First-principles data

1. a-SiO2 with 4.1 surface OH sites per nm², band of the O-H stretch of weakly hydrogen-bonded OH bonded to Si (one mode per cell) at the reacting site after the step O-H* + O-Ru(EtCp)* → (O)2Ru* + EtCpH (earlier: Ru(EtCp)(dmpd) binds at O-H and loses dmpd as Hdmpd; dmpd = 2,4-dimethylpentadienyl), simulation cell of 1.5 nm²: rev-vdW-DF2 (remark: one small patch, and a learned potential made the glass; the product may have lower forms) mean length of the stretching bonds 0.973 Å
2. β-Si3N4(0001) with 6.0 NH2 and 6.0 NH per nm², band of the antisymmetric C-H stretch of CH3 bonded to N (the higher in wavenumber of 2 such; one mode per cell) at the reacting site before the step N-Hf(NH2)(NEtMe)2* + NH3 → N-Hf(NH2)2(NEtMe)* + HNEtMe (earlier: Hf(NEtMe)4 binds at N-H and loses NEtMe as HNEtMe, then NH3 replaces the grafted group's NEtMe with NH2, releasing HNEtMe), 1.5 nm² cell: r2SCAN+rVV10 mean length of the stretching bonds 1.095 Å, Cartesian force constant between the bond's two atoms (along the bond) 29.2 eV/Å²
3. otherwise uncovered (001) face of silicon in its 2×1 reconstruction, band of the Si-H stretch of SiH bonded to Ge and two Si (one mode per cell) at the reacting site after the step SiH2* → SiH* + H* (bridging neighbouring atoms of two dimers in one row (Ge and Ge)), simulation cell of 2.4 nm²: r2SCAN+rVV10 (remark: the product may have lower forms) mean length of the stretching bonds 1.492 Å, Cartesian force constant between the bond's two atoms (along the bond) 16.2 eV/Å²
4. (-111) facet of monoclinic HfO2 hydroxylated to 2.3 terminal and 2.3 bridging OH sites per nm², band of the Hf-O stretch of O bonded to two Hf and Ru (the lower in wavenumber of 2 such; one mode per cell) at the reacting site after the step O-H* + RuCp2 → O-Ru(C5H5)* + CpH, simulation cell of 1.3 nm²: rev-vdW-DF2 (remark: the product may have lower forms) mean length of the stretching bonds 2.054 Å
5. amorphous InGaZnO4 with 6.9 OH per nm², band of the Mo-O stretch of O bonded to Ga and Mo (mixed with the Ga-O stretch of O bonded to Ga and Mo; one mode per cell) at the reacting site after the step O-H* + MoO2Cl2 → O-MoO2Cl* + HCl, 1.2 nm² cell: r2SCAN+rVV10 (remark: one small patch, and a learned potential made the glass; the product may have lower forms) mean length of the stretching bonds 1.830 Å, Cartesian force constant between the bond's two atoms (along the bond) 25.1 eV/Å², share of the named motion in the band 38 %
6. uncovered (110) face of molybdenum, band of the Mo-N stretch of N bonded to two C and two Mo (mixed with the skeletal bend at N bonded to two C and two Mo; one mode per cell) at the reacting site after the step NMe2* → MeN=CH2* + H* (earlier: NMe2 is adsorbed alone), simulation cell of 1.1 nm²: DFT (PBEsol) (remark: the product may have lower forms) mean length of the stretching bonds 2.110 Å
7. uncovered (0001) face of ruthenium, band of the antisymmetric N-C stretch of CH bonded to two C and N (mixed with the rock of CH3 bonded to C; one mode per cell) at the reacting site after the step SiH3(NiPr2) → SiH3* + NiPr2*, simulation cell of 1.0 nm²: DFT (PBEsol) (remark: the product may have lower forms) mean length of the stretching bonds 1.465 Å